Calculated properties

Cr<sub>6</sub>ZnGeC<sub>2</sub> (space group P4/mmm); DFT (LDA); density of electronic states g(E) within roughly 0.2 eV on either side of the Fermi level: 0.998 states/eV per atom; Voigt–Reuss–Hill shear modulus: 105.6 GPa; Hill Young's modulus E<sub>H</sub>: 279.4 GPa; single-crystal elastic constant C11: 528.0 GPa; single-crystal elastic constant C12: 127.1 GPa; single-crystal elastic constant C13: 131.5 GPa
Na<sub>2</sub>HgSn (space group F-43m); PET-OMAD-S (machine-learned potential) (remark: without LO-TO splitting); highest-frequency Γ mode without LO–TO splitting: 175 cm-1